First-principles data

Formula; Space group; Functional; V_zz at the Ni nucleus [×10²¹ V/m²]; Electric field gradient asymmetry η at the nickel nucleus; Magnitude of e²qQ/h at the Ni site [MHz]; Highest-frequency Ni NQR line [MHz]; V_zz at the Zn nucleus [×10²¹ V/m²]; Electric field gradient asymmetry η at the zinc nucleus
NiZnSb2; P-3m1; DFT (r2SCAN); -1.30; 0.00; 5.09; 2.55; -5.13; 0.00